First-principles data

Q: What does DD-PBE0 on HSE06 geometries give for the Li-Si pair (Li_Ga–Si_Ga) in β-Ga2O3 (charge 0, spin 1/2, on the Ga site with 4 O at a mean 1.84 Å and the Ga site with 4 O at a mean 1.84 Å, about C1 symmetry, nucleus: Li with 4 O at 1.86 to 1.99 Å, part of the defect, 1.99 Å from the atom with the most spin)?
A: The isotropic hyperfine constant a(⁷Li) is -3.03 MHz, the anisotropic ⁷Li hyperfine constant b (A∥ = a + 2b) is 2.73 MHz, the nuclear quadrupole coupling constant of lithium-7 is 0.21 MHz and the ∫(ρ↑ − ρ↓) dV over the atom's Voronoi cell is -0.004 electrons.